{"compound": "MgS (magnesium sulfide)", "space_group": "R3m, No. 160", "method": "DFT (LDA)", "energy relative to the P42/mnm structure [meV/atom]": -36.86}